DFT results

| Crystal | Symmetry | System | Method | Remark | Energy relative to the FM-initialized state [meV per Mn atom] |
|---|---|---|---|---|---|
| MnZnSeTe | R-3m | without spin polarization | WC | doubtful: it includes the strain energy of another functional's geometry | 870.0 |
| MnSb2Se4 | C2/m | without spin polarization | optB88-vdW | doubtful: it includes the strain energy of another functional's geometry | 1201 |
| MnNa5O4 | Pmn2_1 | without spin polarization | PW91 | doubtful: it includes the strain energy of another functional's geometry | 1649 |
| kagome LuMn6Sn6 | P6/mmm | no spin | DFT-r2SCAN | doubtful: it includes the strain energy of another functional's geometry | 1049 |
| cubic potassium manganese fluoride | - | collinear AFM, moments changing sign from one (001) plane to the next | DFT-PBE | doubtful: it includes the strain energy of another functional's geometry | -17.41 |
| manganese tetraboride (MnB4) | Pnnm | without spin polarization | revPBE | doubtful: it includes the strain energy of another functional's geometry | 50.36 |
| half-Heusler PdMnSb | - | without spin polarization | DFT (LDA) | - | 1516 |
| Ta2Mn2O7 | Fd-3m | without spin polarization | DFT-PBEsol | - | 2993 |
| Mn6AlGaC2 | Fm-3m | spins alternating (111) planes | DFT-r2SCAN | doubtful: it includes the strain energy of another functional's geometry | 17.24 |
| manganese aluminum boride MAB phase | Cmmm | without spin polarization | DFT-r2SCAN | doubtful: it includes the strain energy of another functional's geometry | 21.74 |
| MnCa6N5 | P6_3/mcm | collinear AFM, moments changing sign from one (0001) plane to the next | DFT-PBE | doubtful: it includes the strain energy of another functional's geometry | -3.01 |
| wolframite-type manganese tungstate | - | without spin polarization | LDA (VWN)+U | doubtful: it includes the strain energy of another functional's geometry | 3127 |
| manganese bismuth (MnBi) | P6_3/mmc | collinear AFM, moments changing sign from one (10-10) plane to the next | RPBE | doubtful: it includes the strain energy of another functional's geometry | 178.6 |
| manganese selenate (MnSeO4) | Cmcm | collinear AFM, moments changing sign from one (001) plane to the next | PBE+U | doubtful: it includes the strain energy of another functional's geometry | 63.16 |
| AlMn2ScC | P4/mmm | collinear AFM, moments changing sign from one (110) plane to the next | DFT (LDA) | doubtful: it includes the strain energy of another functional's geometry | 9.75 |
| paraelectric hexagonal yttrium manganite | P6_3/mmc | without spin polarization | DFT-PBEsol | - | 1610 |
| MnCsP | P4/nmm | without spin polarization | MS2 | doubtful: it includes the strain energy of another functional's geometry | 465.9 |
| FeB-type manganese monoboride | Pnma | without spin polarization | DFT-PBEsol | doubtful: it includes the strain energy of another functional's geometry | 139.8 |
| Mn3ZnC | Pm-3m | no spin | rSCAN | doubtful: it includes the strain energy of another functional's geometry | 677.2 |
| MnK6O4 | P6_3mc | collinear AFM, moments changing sign from one (0001) plane to the next | vdW-DF-C09 | doubtful: it includes the strain energy of another functional's geometry | 3.39 |
| InMn3C | Pm-3m | without spin polarization | revPBE | doubtful: it includes the strain energy of another functional's geometry | 230.8 |
| Pb2Mn2Ca | I4/mmm | collinear AFM, moments changing sign from one (110) plane to the next | LDA (VWN) | doubtful: it includes the strain energy of another functional's geometry | -37.81 |
| MnSe2 | Pa-3 | spins alternating (001) planes | DFT (LDA) | doubtful: it includes the strain energy of another functional's geometry | 44.59 |
| manganese gallium nitride (Mn3GaN) | Pm-3m | without spin polarization | DFT (LDA) | doubtful: it includes the strain energy of another functional's geometry | 98.31 |